{"formula": "Sr2B2O5 (211) surface", "sg": "P21/c", "case": "terminated by 2 O over 2 O and Sr2B2O2, from the bulk band edges", "xc": "DFT-r2SCAN", "ionisation energy [eV]": 5.73}
{"formula": "Cs2CoO3", "sg": "Cmce", "case": "(001) surface, ending in CsO over CsO and Co", "xc": "r2SCAN+U", "average surface stress (f_xx + f_yy)/2 (positive in tension) [N/m]": 0.4}
{"formula": "ZrTeS", "sg": "R3m", "xc": "r2SCAN+rVV10", "area-normalized exfoliation energy [meV Å⁻²]": 16.7, "layer exfoliation energy (ΔE_exf) [meV per atom]": 71, "exfoliation energy E_exf referenced to a more stable stacking sequence [meV Å⁻²]": 18.3}
{"formula": "silver copper gallium selenide AgCuGa2Se4", "sg": "I-4", "case": "magnesium on the gallium site (MgGa), Wyckoff position 2d (0, 0.5, 0.75)", "xc": "r2SCAN with HSE06 band edges", "E(0/-1) - E_VBM [eV]": 0.05, "E_CBM - E(0/-1) [eV]": 1.26}